First-principles data

(2×1)-reconstructed Si(100) surface with each dimer atom capped by a single H, band of the antisymmetric deformation of CH3 bonded to C (2 modes per cell) at the reacting site after the step Si-H* + Si(nPr)Cl3 → Si-Si(nPr)Cl2* + HCl, 1.2 nm² surface cell by rev-vdW-DF2 (remark: not checked against measurements; the product may have lower forms) => out-of-plane IR intensity per cell 4.9 km/mol
amorphous SiO2 with 4.1 OH per nm², band of the rock of CH3 bonded to Si (mixed with the antisymmetric Si-C stretch of CH3 bonded to Si; the 3rd highest in wavenumber of 3 such; 3 modes per cell) at the reacting site after the step O-H* + SiMe3(OEt) → O-SiMe3* + EtOH, 1.5 nm² cell by rev-vdW-DF2 (remark: not checked against measurements; one small patch, and a learned potential made the glass; the product may have lower forms) => out-of-plane IR intensity per cell 0.4 km/mol